Computed values

According to r²SCAN, Sn3Ge13 (Cm) has a unit-cell parameter a of 14.30 Å, a cell length b of 8.294 Å and a c-axis length of 7.165 Å.

At the r²SCAN level, Ca substituting for La in La2Pt4Ga3Al (P-4m2) (1 in 8) shows a unit-cell parameter a of 4.272 Å, a c-axis length of 10.61 Å, a mean dopant–neighbour distance over the 16 closest atoms of 3.324 Å and a change in cell volume per atom of -0.687 %.